Simulation summary

formula; space group; system; method; remark; result
a-SiCN:H with 39 at.% H (modeled as Si₃₆N₂₂C₂₈H₅₄); -; reaction Si-C + H2O → Si-OH + H-C of one molecule with one Si-C bond, at one 1.89 Å bond picked for a low product, with the attacked Si bonded to 1 H, 1 N and 2 C, and the leaving C to 1 H and 3 Si at angles of 90°, 110° and 146° to the bond, in the product; r²SCAN+rVV10; the glass is a bond-switching model; "r(Si_attacked–C_leaving) 3.71 angstrom; interatomic distance from the attacked Si center to the O of the reacting molecule 1.67 angstrom; internuclear distance r from the transferred H to the O of the attacking molecule 3.51 angstrom; leaving C–transferred H separation 1.10 angstrom"
a-InGaZnO₄ at a low density of 4.75 g/cm³; -; O atom (bonded to 2 In and 1 Ga at 1.84 to 2.19 Å), defect-free, melt-quenched sample 4; HSE06 on r²SCAN geometries; "such values missed their lab check; a learned potential made the glass"; oxygen-17 quadrupolar coupling C_Q 5.35 MHz
clean (110) surface of Mo; -; "reaction Br* + H* → HBr (ligand's removal by adsorbed hydrogen; following HBr → Br* + H*), 1.12 nm² supercell"; r²SCAN+rVV10; -; zero-point energy correction to the reaction energy to the separated products -0.03 eV
HF₂⁻-induced splitting of the Si–N bond of the water-solvated silicon nitride cluster SiF₃-NHSi(OH)₃; -; associative attack at 1 molar etchant, with 3 more water molecules included explicitly; ωB97M-V/SMD//B3LYP-D4; "this method missed its lab check; ωB97M-V's Si-N barriers are far below those from measured etch rates"; "gas-phase electronic component of the free-energy barrier at 25 °C 56.5 kJ mol⁻¹; continuum solvation contribution to ΔG‡ at 25 °C -26.7 kJ mol⁻¹; zero-point energy contribution to the Gibbs free energy of activation at 25 °C -4.3 kJ mol⁻¹; ΔH_therm contribution to ΔG‡(25 °C) -3.5 kJ mol⁻¹; entropy term (-TΔS) of the free energy barrier at 25 °C 6.8 kJ mol⁻¹"
amorphous HfO₂ film surface with an areal OH density of 6.7/nm²; -; reaction BCl3 → BCl2* + Cl*, 1.19 nm² surface unit cell, gas-phase pressure of 10 Pa; transition-state theory on optB88-vdW//r²SCAN+rVV10; "r2SCAN+rVV10 missed its lab check on sticking probabilities; includes a surface proton's move; one patch of a glass that a learned potential made; other bonds change too"; log10 k_fwd (k_fwd in s⁻¹, adsorbed reactant) at 250 °C 12.0
anatase polymorph of TiO₂ with substitution of 2 Ti by V and 2 O by N in every 8 formula units; -; space group P21, fully optimized lattice, most stable atomic arrangement found; DFT (PBEsol); not checked against measurements; "ω_min of the optical phonons at Γ (24-atom cell, nonanalytic term excluded) 77 cm-1; maximum optical phonon frequency at Γ (24-atom cell, LO–TO splitting neglected) 1007 cm-1"
Ti substituting for Al at the (211) twin boundary in θ-CuAl2; -; 2.71 solute atoms per nm²; r2SCAN meta-GGA; "may include another fault beside the boundary; the solute changed the boundary's structure"; "nearest-neighbour Ti–Cu spacing (minimum) 2.66 angstrom; nearest-neighbour Ti–Al spacing (minimum) 2.69 angstrom; q_Bader(Ti solute) 1.23 e; extra boundary-normal displacement of the grains compared with the clean boundary (positive = expansion) 0.01 angstrom"
AlN(101̄0) surface with each top-layer Al capped by one NH₂ and each top-layer N by one H; -; "band of the Al-N stretch of NH2 bonded to Al (mixed with the motion of the slab's own bonds; one mode per cell) at the reacting site after the step N-H* + Hf(NMe2)4 → N-Hf(NMe2)3* + HNMe2, 0.9 nm² surface cell"; DFT (PBEsol); the product may have lower forms; mean internuclear distance r of the bonds taking part in the stretch 1.842 angstrom
monoclinic zirconia; -; As incorporated on the Zr sublattice, most stable geometry for each charge state; r2SCAN meta-GGA; not checked against measurements; "E(-1/+1) - E_VBM 1.61 eV; rate of change with pressure of E_T − E_V for the (+1/-1) level 36 meV/GPa; ∂(E_CBM − ε(+1/-1))/∂P -35 meV/GPa"
the reaction RuO(Cp)* → Ru(Cp)* + O* on Ru(10-11); -; -; rev-vdW-DF2; this method puts whole depositions too far uphill; energy of reaction with all species adsorbed separately -0.54 eV
Si(100)-(2×1) passivated with one H per dimer atom (two per dimer); -; "etch step (*Ge)(*Si)(*SiH)SiH + HCl(g) → (*Si)(*SiH)SiHCl + *GeH (HCl breaking the Si-Ge back bond; Ge in place of one of the site's Si neighbours), 1.18 nm² supercell"; rev-vdW-DF2//r²SCAN+rVV10; "r2SCAN+rVV10 missed its lab check on barriers; a lower path may exist"; "activation energy from the adsorbed state 1.26 eV; energy of the TS referenced to the separated reactants 1.08 eV; reverse activation energy 1.13 eV; overall activation barrier (maximum energy increase from any state to a subsequent one) 1.26 eV"
electron-induced heterolytic cleavage AsClBr → AsCl⁺ + Br⁻ in the gas phase; -; -; B2GP-PLYP-D3(BJ)//ωB97X-D3(BJ); not checked against measurements; 0 K thermochemical limit for the reaction 8.26 eV
B1 MgO with 2 substitutional Be on the Mg sublattice per 16-formula-unit supercell; -; one quasi-random cell, stress-free, space group Cm, pseudocubic axes a ≤ b ≤ c, single domain at 0 K and fixed strain; r²SCAN+rVV10 with PBEsol's Born charges and ε∞; "this method missed its lab check; r2SCAN+rVV10 misses the rise in permittivity seen in real (Be,Mg)O films"; "lowest principal value of the static dielectric constant κ 9.13; intermediate principal static relative permittivity 9.74; static dielectric constant κ along the highest-permittivity principal axis 10.2"
bare copper(111); -; "reaction Ru(EtCp)2 → C14H17Ru* + H* (by C-H scission; Ru(EtCp)2 = bis(ethylcyclopentadienyl)ruthenium) at a full inhibitor layer of butylamine (bound by BuNH2 → C4H10N* + ½ H2; 6.1 per nm²), 1.48 nm² surface unit cell, gas-phase pressure of 10 Pa"; transition-state theory on r²SCAN+rVV10; "not checked against measurements; a surface atom is drawn up, over an unknown barrier; an inhibitor lifts off the surface, over an unknown barrier; from a constrained structure, not a true saddle; includes a rearrangement of the surface; with estimated vibrations"; "Arrhenius activation energy for reaction from the adsorbed state (250 °C) 3.16 eV; log10(ν / s⁻¹) of the reaction out of the adsorbed state at 250 °C 13.9; log10 k_fwd (k_fwd in s⁻¹, adsorbed reactant) at 250 °C -16.5; log10 of the probability of reaction per gas-surface collision at 250 °C -31.9"
gas-phase reaction SnCl3(NHEt) → SnHCl3 + HN=CHMe; -; -; r²SCAN-D4//PBE0-D3(BJ); not checked against measurements; reaction enthalpy ΔH_r at T = 298 K 98.4 kJ mol⁻¹
gas-phase reaction Ti(NMe2)3(OiPr) → Ti(NMe2)3(OH) + propene; -; -; ωB97M-V//PBE0-D3(BJ); not checked against measurements; "reaction enthalpy ΔH_r at T = 298 K 71.0 kJ mol⁻¹; Gibbs free energy of reaction at 298 K and 1 bar 15 kJ mol⁻¹; Gibbs free energy of reaction at 500 K and 1 bar -26 kJ mol⁻¹; Gibbs free energy of reaction at 700 K and 1 bar -67 kJ mol⁻¹"
clean anatase TiO₂(101) surface; -; ordered monolayer of the thiol C11H22S (R-SH → RS* + H*, R = undec-10-enyl, H* on a surface anion), 2.58 × 10¹⁴ molecules/cm², 1 per cell; optB88-vdW on rev-vdW-DF2 geometries; "this kind of calculation missed its lab check; such changes were mostly too negative; protons moved, so the layer isn't quite the equation's product"; work function shift ΔΦ on coating (vacuum-level step, excluding band bending) -1.16 eV
4H-silicon carbide; P6₃mc; interstitial B atom, 4H polytype, charge +1, atom: B with 3 C at 1.74 Å and 6 Si at 2.21 to 2.27 Å, part of the defect; HSE06 ΔSCF on r²SCAN geometries; such values missed their lab check, which had only other elements; ΔE_B(B 1s) relative to B_Si (q = -1) 1.62 eV
a-MoO₃ with 4.1 OH/nm² (Mo native oxide model); -; reaction Hf(NO3)4 → Hf(NO3)3* + NO3*, surface cell area 1.46 nm²; rev-vdW-DF2//r²SCAN+rVV10; "r2SCAN+rVV10 missed its lab check on barriers; a higher saddle may lie on the way; an unconfirmed saddle; one patch of a glass that a learned potential made"; "activation barrier from the adsorbed state 1.30 eV; transition-state energy referenced to the reactants at infinite separation 0.33 eV"
gas-phase ion-pair formation e⁻ + ZnMe(OSiH3) → ZnMe⁺ + SiH3O⁻ + e⁻; -; -; ωB97M-V//ωB97X-D3(BJ); not checked against measurements; 0 K thermochemical limit for the reaction 8.75 eV
hexagonal GaN (P63mc) with Te substituting for 2.78% of the N atoms (1.2×10²¹ cm⁻³); -; regularly spaced neutral dopants, constrained to the pristine r2SCAN cell; r2SCAN meta-GGA; not checked against measurements; (E_F − E_CBM)_SOC − (E_F − E_CBM)_noSOC for the rigid-band pristine host with the same number of electrons 0.000 eV
the gas-phase dissociation CFClI2⁻ → CClI2⁻ + F; -; -; ωB97M-V//ωB97X-D3(BJ); not checked against measurements; 0 K dissociation energy 3.80 eV
amorphous SiO₂ film surface with an areal OH density of 4.1/nm²; -; "reaction O-H* + Ru(EtCp)2 → O-Ru(EtCp)* + EtCpH (Ru(EtCp)2 = bis(ethylcyclopentadienyl)ruthenium) at a full inhibitor layer of trimethoxy(phenyl)silane (bound by SiPh(OMe)3 + H* → SiC8H11O2* + CH4O; 2.1 per nm²), 1.45 nm² surface unit cell, gas-phase pressure of 10 Pa"; transition-state theory on HSE06-D3(BJ)//r²SCAN+rVV10; "not checked against measurements; one patch of a glass that a learned potential made; the slab has a lower form; with estimated vibrations"; "Arrhenius activation energy for reaction from the adsorbed state (250 °C) 3.22 eV; log10 k_fwd (k_fwd in s⁻¹, adsorbed reactant) at 250 °C -20.0; log10 of the reverse rate constant in s⁻¹ at 250 °C 5.5; log10 of the probability of reaction per gas-surface collision at 250 °C -31.9"
SiH3 adsorbed on amorphous Al2O3 with 7.2 OH per nm²; -; coverage 0.90 per nm², intact; rev-vdW-DF2//r²SCAN+rVV10; "not checked against measurements; one small patch, and a learned potential made the glass; the surface is metastable, as it has a lower form"; adsorption energy, defined as E(adsorbate/surface) − E(surface) − E(free adsorbate) -0.64 eV
Al₃Sc(111) slab with Al/Sc termination carrying adsorbed Al(N(CH₃)₂)(C₂H₅)₂; -; -; optB88-vdW//rev-vdW-DF2; the same calculation in rev-vdW-DF2 missed its lab check; "energy of adsorption (negative = exothermic) -1.94 eV; energy of formation from Al(s), CH₄(g), NH₃(g) and H₂(g) 2.27 eV"
tetragonal (P42/nmc) ZrO2 with La on 6.25% of the cation sites and F on 3.12% of the anion sites; -; stress-free, one quasi-random Zr30La2O62F2 cell; r²SCAN+rVV10; this method missed its lab check; "average clamped static dielectric constant 47.7; smallest principal component of the clamped static dielectric tensor 20.1; intermediate principal static dielectric constant at constant strain 58.3; largest eigenvalue of the static dielectric tensor at fixed strain 64.8"
otherwise clean Si₀.₅Ge₀.₅(001)-(2×1) coherently strained to Si (−2.0% strain); -; reaction Cl* + H* → HCl(g) (recombinative desorption) at neighbouring atoms of two dimers in one row (Ge-Cl and Ge-H), 2.36 nm² supercell; RPBE//r²SCAN+rVV10; "r2SCAN+rVV10 missed its lab check on barriers; one random arrangement of the alloy; the saddle may be that of another motion"; "forward reaction barrier, E_a,fwd 1.11 eV; reverse barrier from the adsorbed products 0.10 eV; energetic span of the reaction path, desorption included (largest rise from any state to a later one) 1.11 eV"
β-gallium oxide; -; V_Ga-mediated Sn_Ga diffusion, path: the lowest for long-range travel along one line, charge -2; r2SCAN meta-GGA; "depends on the cell's size; not checked against measurements"; "lowest eigenvalue of the saddle-point elastic dipole tensor relative to the orientation-averaged ground state (positive for lattice expansion) -6.0 eV; middle eigenvalue of ΔP = P_saddle − ⟨P_ground state⟩, with ⟨ ⟩ the average over orientations (positive for lattice expansion) 3.1 eV; maximum eigenvalue of the elastic dipole difference P_saddle − ⟨P_gs⟩, with ⟨ ⟩ the average over orientations (positive = expansive) 15.1 eV"
the aqueous reaction H3PO4 + GeH3(OH) → H2O + P(O)(OH)2(OGeH3); -; undissociated molecules at 1 mol/L in pure water, no explicit solvent; LC-ωPBE-D3(BJ)/SMD//B3LYP-D4; checked against only a few measurements; Gibbs free energy change for the reaction at 25 °C -13.6 kJ mol⁻¹
Cl substituting for one Al atom in the top layer of Al/Ru-terminated RuAl(110); -; chlorine relaxes away from the ideal site; r²SCAN+rVV10 on rescaled rev-vdW-DF2 geometries; "the same calculation in rev-vdW-DF2 missed its lab check on pure metals; the slab may have a lower magnetic state"; "energy to replace one aluminum atom with chlorine, referred to gaseous HCl less half a molecule of H₂ and to solid aluminum 1.51 eV; segregation energy relative to the equivalent site 4.2 Å below the surface (negative if this site is favored) -3.73 eV"
w-AlN:Sc with Sc at 37.5% of cation sites; -; σ = 0, single SQS configuration, Al₃₀Sc₁₈N₄₈; r²SCAN+rVV10; -; "ε_⊥(0) relative to c at fixed strain 9.57; c-axis static dielectric constant, strain-clamped 13.25"
a-In-Zn-O (cation ratio In:Zn = 1:2); -; O atom (bonded to 3 In and 1 Zn at 2.02 to 2.20 Å), defect-free, melt-quenched sample 2; r2SCAN meta-GGA; "such values missed their lab check; a learned potential made the glass"; "oxygen-17 quadrupolar coupling C_Q -2.13 MHz; electric-field-gradient (EFG) asymmetry η 0.14"